DFT results

F on O's site in amorphous InGaZnO4 of low density (5.53 g/cm³), mean over 3 sites with 1 In + 1 Zn around the defect's anion, Fermi level at the conduction band minimum, against ½F2 and ½O2 / DFT-HSE06 (remark: a learned potential made the glass; not checked against measurements) / formation energy (charge +1): -1.05 eV
unfunctionalized (10-10) face of ZnO in the wurtzite structure, C atom (in C3H9Si; bonded to 3 H and Si; C-Si 1.88 Å) of reacted SiMe3Cl (split into C3H9Si (on O) and Cl (on Zn)), surface coverage 0.75 nm⁻² / r2SCAN+rVV10 (remark: other products may be lower) / shortest bond length C-H: 1.09 Å / longest bond length C-H: 1.10 Å / height above the adsorbate-free surface's top heavy atom: 2.0 Å
gallium zinc oxide (amorphous, 1 Ga per 5 Zn), Zn atom (bonded to 4 O; 2.46 Å from the defect) at interstitial H (charge +1; as a hydroxyl; nearest metals Zn at 2.3 Å, Zn at 2.5 Å, Zn at 2.5 Å, Zn at 2.6 Å and Zn at 2.7 Å) / HSE06 on r2SCAN geometries (remark: such values missed their lab check; a learned potential made the glass) / quadrupole coupling C_Q of ⁶⁷Zn: -27.9 MHz
the gas-phase ligand exchange AlH2(CH3) + SiH4 → AlH3 + SiH3CH3 / ωB97X-D3(BJ) / reaction entropy at 298 K and 1 bar: -12.5 J/(mol K) / zero-point contribution to the reaction enthalpy: 1.1 kJ/mol
bare Ge(100), with buckled dimers (p(2×2)), C atom (in C4H12NSi; bonded to 2 H, N and C; one of 2 alike) of the adsorbed product of the step SiH2(NEt2)2 → SiH2(NEt2)* + NEt2*, coverage 0.78 per nm² / r2SCAN ΔSCF on r2SCAN+rVV10 geometries (remark: not checked against measurements; the product may have lower forms) / core-level C 1s binding-energy shift (relative to C bonded to 2 H, N and C in gaseous SiH2(NEt2)2): -0.86 eV / initial-state part of the C 1s shift (relative to C bonded to 2 H, N and C in gaseous SiH2(NEt2)2): 0.58 eV / final-state (screening) part of the C 1s shift (relative to C bonded to 2 H, N and C in gaseous SiH2(NEt2)2): -1.44 eV
zinc-blende ZnS in F-43m, N migration by the vacancy mechanism, path: the lowest for long-range travel, on S's site, paired with a vacancy of S, charge +1 / DFT-HSE06 (remark: not checked against measurements) / migration barrier: 2.78 eV / migration volume (positive if pressure raises the barrier): 7.6 Å³ / slope of the migration barrier with tensile biaxial strain in the (001) plane (minimum over orientations): -190 meV/% / slope of the migration barrier with tensile biaxial strain in the (001) plane (maximum over orientations): 104 meV/% / slope of the migration barrier with tensile strain under uniaxial stress along [110] (minimum over orientations): -97 meV/% / slope of the migration barrier with tensile strain under uniaxial stress along [110] (maximum over orientations): 83 meV/%
indium gallium oxide (amorphous, 1 In per 2 Ga), O atom (of a hydroxyl; neighbours Ga at 2.03 Å (which has 5 O), Ga at 2.03 Å (5 O), In at 2.15 Å (6 O); H at 0.971 Å; 0.97 Å from the defect) at an O vacancy holding two H (charge +2; as one H on metal and a hydroxyl; the missing O was bonded to 2 In and 1 Ga; nearest metals Ga at 1.9 Å, In at 2.7 Å, Ga at 3.0 Å, Ga at 3.2 Å and In at 3.4 Å) / LAK ΔSCF on r2SCAN geometries (remark: a learned potential made the glass; without the cell's charged background, about 0.2 eV higher per unit of positive charge) / core-level O 1s binding-energy shift (relative to its element's mean in the defect-free film): 1.68 eV
the gas-phase abstraction Ga(C2H5)3 + NH2 → Ga(CH3CH)(C2H5)2 + NH3 / transition-state theory with Eckart tunneling on ωB97M-V//ωB97X-D3(BJ) (remark: overstated, as the saddle lies below the reactants) / log10 of the rate constant in cm³ molecule⁻¹ s⁻¹ (100 °C, high-pressure limit): -12.4 / log10 of the rate constant in cm³ molecule⁻¹ s⁻¹ (200 °C, high-pressure limit): -12.5 / log10 of the rate constant in cm³ molecule⁻¹ s⁻¹ (300 °C, high-pressure limit): -12.6 / log10 of the rate constant in cm³ molecule⁻¹ s⁻¹ (400 °C, high-pressure limit): -12.6
α-quartz SiO2 in P3221, S on O's site next to interstitial F, in its lowest form at each charge / DFT-HSE06 (remark: the supercell may bias an open shell's anisotropy; not checked against measurements) / slope of the formation energy with tensile biaxial strain in the (001) plane (charge 0): -170 meV/% / slope of the formation energy with tensile strain under uniaxial stress along [100] (charge 0, minimum over orientations): -105 meV/% / slope of the formation energy with tensile strain under uniaxial stress along [100] (charge 0, maximum over orientations): -41 meV/%
hydroxylated (-111) face of monoclinic-phase HfO2 bearing 2.3 terminal and 2.3 bridging OH groups per square nanometer, C atom (bonded to 3 H and N; one of 4 alike) of intact adsorbed W(NtBu)2(NMe2)2, surface coverage 0.57 nm⁻² / PBEsol ΔSCF on r2SCAN+rVV10 geometries (remark: its lab check passed, but had no case like this; at best metastable, as a reacted form is lower) / core-level C 1s binding energy (from the vacuum level of the adsorbate-free surface, calibrated to one measured line): 289.81 eV
amorphous Ga2O3, O atom (bonded to 3 Ga; 3.17 Å from the defect) at an O vacancy (charge 0; the missing O was bonded to 3 Ga; nearest metals Ga at 1.6 Å, Ga at 1.8 Å, Ga at 2.1 Å, Ga at 3.1 Å and Ga at 3.3 Å) / DFT-r2SCAN (remark: such values missed their lab check; a learned potential made the glass; the sign means little, as η is near 1) / quadrupole coupling C_Q of ¹⁷O: -4.75 MHz / field-gradient asymmetry η: 0.99
clean (100) surface of TiN, one impact of a neutral 50 eV Ar atom, incident at 55° from the normal, on a line that passes 1.89 Å from N at the top and 1.72 Å from Ti 0.2 Å below the top, slab at 0 K / r2SCAN molecular dynamics (remark: one trajectory, not a mean) / kinetic energy of the atoms that stay (at the run's end, after 247 fs): 7.57 eV / gain in potential energy (at the run's end, after 247 fs): 10.17 eV / energy carried off by the damping that stands for the surrounding solid (at the run's end, after 247 fs): 11.03 eV